DFT results

* the gas-phase dissociative ionization e⁻ + Al(NEtMe)2 → Al(NEtMe)⁺ + NEtMe + 2 e⁻: B2GP-PLYP-D3(BJ)//ωB97X-D3(BJ) (remark: not checked against measurements) thermochemical threshold energy at 0 K 9.72 eV